Simulation summary

formula; symmetry; theory; result
NaRbTeSe; P3m1; r2SCAN; computed direct gap E_g,dir 1.202 eV
Ca2SeH2; I4/mmm; HSE06; softest optical mode frequency at q = 0 (negative if unstable) 113.2 cm-1